monoclinic HfO2 (space group P21/c), Mg-for-Hf substitution, charge -1, spin 1/2, about C1 symmetry, nucleus: Hf with 7 O at 2.04 to 2.23 Å, 2.23 Å from the atom with the most spin; DD-PBE0 on HSE06 geometries (remark: this charge is never the stable one; the isotropic part lacks core polarization); isotropic hyperfine coupling constant of ¹⁷⁷Hf -15.7 MHz; b(¹⁷⁷Hf) in A∥ = a + 2b -0.70 MHz